{"compound": "CaCuIn₂", "space_group": "Cmcm", "system": "r2SCAN cell and atomic positions, with b > c > a", "method": "HSE06 hybrid DFT", "Sharvin conductance per unit area through the (111) plane [×10¹⁵ S/m²]": 0.408}